## Th3Rh3Al2Ga (space group Amm2, orthorhombic)
GGA-PBEsol results
volume: 19.9 Å³ per atom

## ordered Cs0.5Li0.5Br0.75Cl0.25 (space group P4mm, tetragonal)
GGA-PBEsol results
electron effective mass: 0.36 electron masses

## BiSbSeTe2 (space group Cm, monoclinic), (010) face, 6.4-Å-thick slab
GGA-PBE results
work function: 4.51 eV

## Al3Co (space group Pm-3m, cubic), (111) face, 6.5-Å-thick slab
GGA-PBE results
density of states within about 0.2 eV of the Fermi level: 0.635 states/eV per atom